1. Mg4SSe2Te (C222): r2SCAN meta-GGA hole mass (harmonic mean over directions) 1.321 m_e
2. SeS (P1), +2% biaxial strain in the (001) plane: DFT-LDA (remark: doubtful) hole mass (harmonic mean over directions) 0.910 m_e
3. InAlS3 (P63/mmc), +2% biaxial strain in the (10-10) plane, other dimensions held: DFT (PBEsol) hole mass (harmonic mean over directions) 0.880 m_e, energy relative to the unstrained cell 8.971 meV/atom, mean in-plane stress, positive in tension 3.449 GPa
4. Li4OBr2 (I4/mmm): DFT (PBEsol) hole mass (harmonic mean over directions) 1.630 m_e